Computed values

Cs₂SnH₆ [P3̄m1, no. 164] by DFT (PBEsol) => formation energy -0.08 eV/atom
LuAu₂GaS₄ [I4̄, no. 82] by HSE06 hybrid DFT => theoretical smallest direct gap 1.820 eV